DFT results

compound, method, log10 of the free hole concentration p in cm⁻³, common logarithm of the compensating charge per cubic centimetre, chemical-potential supersaturation [eV]
"4H-SiC sample with 10^20.23 aluminum impurity atoms per cubic centimeter, grown at an anion share of 1 and a temperature of 2200 °C", VASP (PBEsol with hybrid band edges), 17.87, 17.94, -0.101